Calculated properties

KIBr₂ (space group P4/mmm); r2SCAN+rVV10; volume 39.1 Å³ per atom
InHgLi₂ (space group Fm-3m); linear response in PBEsol; electron-phonon coupling parameter λel-ph 0.63
Na3AlF6 (space group P21/c); r2SCAN, of the electrons alone, at long wavelengths; linear birefringence 0.001; refr. index 1.358; vs experiment: size of the birefringence 0.001 (cryolite, monoclinic, at 589 nm, maximum birefringence), refractive index 1.35 (at 5000 nm)
PtI₂ (space group Pnma); r2SCAN+rVV10; mass per unit volume 7.16 g/cm³; energy of cohesion 3.12 eV/atom; vs experiment: PtI2 (P21/c): density 7.65 g/cm³; PtI2 (phase not stated): cohesive energy 2.87 eV per atom (heats of formation)